Calculated properties

mBEEF predicts that a Ba dopant on a La site (Ba_La) in Mg9LaY2 [R-3m] (sublattice concentration 1/4) (remark: doubtful: it includes the strain energy of another functional's geometry) has a ΔE_sub of 0.08 eV.
HSE06 gives Ca3Ir4Sn4 [I-43m] a calculated band-gap energy of 0.00 eV.
SCAN gives the (0 0 1) surface plane of Al2GeO5 [Cmcm] (14.2 Å slab) an ionization energy of 8.38 eV.
HSE06 gives InVSe2 [P-6m2] a calculated band-gap energy of 0.00 eV.
PET-MAD-S 1.6 (machine-learned potential) predicts that Mg4Cd4S4TeSe3 [I4/mmm] has a ΔE_f of -1.03 eV/atom.
PBEsol gives TaO2 [I41/a] a ΔE_f of -2.68 eV/atom.
PBEsol+D3 predicts that a 2D sheet of In2AlGaS3Se has an electron band mass of 0.24 m_0.
HISS gives a 2D sheet of Cu2SnBr6 an ionization energy of 7.24 eV.
HISS+SOC predicts that CsRbAg6S4 [C2/m] has a volume of 32.2 Å³/atom.
sX-LDA predicts that the (0 1 0) surface plane of Ba2GeBi2 [C2/m] (6.9 Å slab) has a calculated band-gap energy of 0.29 eV.
PBEsol gives Au4Cu2Zn3 [C2/m] an incompressibility of 149 GPa.
HSE06 predicts that the (11-20) surface plane of SrZnGa [P63/mmc] (4.5 Å slab) (remark: doubtful) has a vacuum work function of 3.06 eV.
TM gives orthorhombic WP an average DOS within approximately ±0.4 eV of the Fermi level of 0.447 states/eV per atom.
PBEsol predicts that a (100) film of TiFePt2 (about 8 Å thick ({110} on the underlying tetragonal axes)) (remark: doubtful) has a magnetic moment of 0.55 μ_B/atom.
r2SCAN predicts that RuIr5 [Cmmm] has a volume of 14.1 Å³/atom.
HSE06 gives Br substituting for Se in Mg4SeTe3 [R3m] (1 in 4) (remark: doubtful) a calculated largest eigenvalue gap in the neighborhood of the Fermi level of 2.485 eV, a net spin magnetisation per cell of 0.000 μ_B and a largest on-site spin moment of 0.000 μ_B.
r2SCAN+rVV10 predicts that the (1 1 0) surface plane of YSc2Cu [Cmcm] (8.5 Å slab) has a calculated band-gap energy of 0.00 eV.
HSE06 gives an Al dopant on a Tl site (Al_Tl) in PdTl2Cl6 [Fm-3m] (sublattice concentration 1/8) a calculated largest eigenvalue gap in the neighborhood of the Fermi level of 1.490 eV and a calculated energy separation between the highest filled and lowest empty states of 1.490 eV.
PBE0 gives a Ga dopant on a B site (Ga_B) in CsB2TaO6 [Pmn21] (12.5% Ga doping) a calculated largest eigenvalue gap in the neighborhood of the Fermi level of 6.301 eV and a calculated energy separation between the highest filled and lowest empty states of 6.301 eV.
r2SCAN gives a vanadium dopant on a Cr site in MoCr2 [Fd-3m] (sublattice concentration 1/16) a lattice parameter a of 6.773 Å, an avg. dopant–NN distance (6 neighbors) of 2.446 Å and a ΔV/V (per-atom volumes) of 0.693 %.
PBEsol predicts that the (1 1 0) surface plane of Y2NiZn [Fm-3m] (12.1 Å slab) has an average DOS within approximately ±0.2 eV of the Fermi level of 0.692 states/eV per atom.
r2SCAN predicts that AgIBr2 [C2/m] has a volume of 31.8 Å³/atom.
HSE12 gives Sb substituting for Nb in a sheet of NbSn3S8 (1 in 4) a calculated largest eigenvalue gap in the neighborhood of the Fermi level of 0.935 eV and a calculated energy separation between the highest filled and lowest empty states of 0.580 eV.
LDA predicts that a Hf dopant on a Zr site (Hf_Zr) in ZrRh3Zn2 [P-3m1] (sublattice concentration 1/6) has an average DOS within approximately ±0.4 eV of the Fermi level of 0.373 states/eV per atom.